Simulation summary

## AgCuZnSiTe4 (space group I-4, No. 82)
HSE results
mean electron effective mass: 0.11 m_e